Computed values

| Crystal | Space group | Functional | Result |
|---|---|---|---|
| Ti2Mn2FeAl | Cmcm | r2SCAN | heat of formation -0.2 eV atom⁻¹ |
| Bi2Pb3Ag2Ba2Na2Te7 | P3m1, No. 156 | r2SCANh | heat of formation -0.8 eV atom⁻¹ |
| Co3AsP | Pnma | r2SCAN+rVV10 | heat of formation -0.2 eV atom⁻¹ |
| Na3Li3Cu4CoF21 | P1 | r2SCAN+U | density 3.30 g/cm3; formation energy ΔE_cp relative to the most competing phases 26 meV atom⁻¹ |
| AlHgSiSb3 | C2221, No. 20 | r2SCAN+rVV10 | mean atomic volume 30 Å3/atom |
| SrTa2P2 | I4/mmm | r2SCAN | density 8.24 g/cm3; E_coh per atom 5.77 eV atom⁻¹; total density of states (TDOS) at E_F 0.358 per eV per atom |
| MoLaO3 | Pnma, No. 62 | HSE06 | HSE06-calculated average altermagnetic (AM) splitting of opposite-spin bands 0.015 eV |
| SrTiO5Te | P-1, No. 2 | r2SCAN | mean atomic volume 14 Å3/atom |